## otherwise H-terminated Ge(001)-(2×1), reaction C2H2(g) → C2H2* (addition to dangling bonds; one C atom bonds to each site) at the two atoms of one dimer (bare Ge and bare Ge), A = 2.56 nm² per surface cell
transition-state theory on HSE06-D3(BJ)//r2SCAN+rVV10 with a ωB97M-V cluster correction results
remark: r2SCAN+rVV10 missed its lab check on barriers
log10 of the rate of crossing the barrier in s⁻¹ (from the gas at 1 Torr, per free site, 300 °C): 3.0
log10 of the rate of crossing the barrier in s⁻¹ (from the gas at 1 Torr, per free site, 400 °C): 3.0
log10 of the rate of crossing the barrier in s⁻¹ (from the gas at 1 Torr, per free site, 500 °C): 3.0
log10 of the rate constant of crossing the barrier in s⁻¹ (from the adsorbed state, 300 °C): 7.9
log10 of the rate constant of crossing the barrier in s⁻¹ (from the adsorbed state, 400 °C): 8.5
log10 of the rate constant of crossing the barrier in s⁻¹ (from the adsorbed state, 500 °C): 8.9

## Al2Lu (Fd-3m), antisite disorder, long-range order parameter 0.01, where 1 is ordered and 0 random
GGA-PBEsol results
remark: the lattice partly rebuilt itself on relaxing; a cell changed shape, which a film might not allow
density of states at the Fermi level: 0.57 states/(eV atom)
energy above the perfect crystal: 0.267 eV/atom

## dissociative attachment process e + NFCl → Cl⁻ + NF in the gas phase
PBE0-D3(BJ)//ωB97X-D3(BJ) results
remark: not checked against measurements
thermochemical threshold energy at 0 K: -1.44 eV

## gas-phase reaction IrCl3 + H2 → IrHCl2 + HCl
CCSD(T)//PBE0-D3(BJ) results
remark: not checked against measurements; the program warned about an electronic state
reaction enthalpy at 298 K: -27.0 kJ/mol